* ZrTa$_2$C$_3$ [C2/m, no. 12]: vdW-DF-cx mean atomic volume 11.6 Å^3/atom
* CdHgSSe [R3m, no. 160]: Stillinger-Weber (force field) mean atomic volume 26.4 Å^3/atom
* GaYO3 [P3m1]: PBEsol elastic stiffness coefficient c$_{33}$ 76.06 GPa, elastic stiffness coefficient c$_{44}$ 61.67 GPa, ν$_{VRH}$ 0.307, isotropic aggregate V$_P$ 5.295 km/s, isotropic aggregate V$_S$ 2.793 km/s, Debye temperature from elastic constants 402.2 K
* CuAu-I AlInAs$_2$, +1.6% uniaxial strain along [110]: PBE mean atomic volume 26.6 Å^3/atom
* Si2CGe [P-4m2]: rev-vdW-DF2 theoretical energy gap 0.00 eV
* KCoO2 [Cmme], +3% biaxial strain in the (001) plane: LDA longest O–neighbour distance in the first coordination sphere 2.010 Å, strain component in the direction normal to (001) -2.270 %
* Co$_3$Ni$_2$Si$_{10}$ [C2/m, no. 12], +2% uniaxial strain along [001]: LDA N(E) within ~0.4 eV of E$_F$ 0.223 states/eV per atom
* CaCu5-type YCu$_5$ [P6/mmm, no. 191], -1.5% biaxial strain in the (0001) plane: r2SCAN strain component in the direction normal to (0001) 1.320 %
* HfTi$_2$VO$_8$ [Pmmm, no. 47]: MACE-MPA-0 (machine-learned potential) bulk elastic modulus 207 GPa
* TaNbP$_2$ [P$\bar{6}$, no. 174]: PBE ρ 7.665 g/cm^3, average nearest-neighbor distance 2.449 Å, a-axis length 6.195 Å, unit-cell parameter c 6.568 Å, average nearest-neighbor distance at the 5-coordinate P site 2.503 Å
* GdYbAl$_2$O$_6$ [P$\bar{3}$m1, no. 164]: MACE-MPA-0 (machine-learned potential) mean atomic volume 12.2 Å^3/atom
* monoclinic HfO$_2$ [P2$_1$/c, no. 14], +1% biaxial strain in the (001) plane: PBE m$_e$* 1.45 m0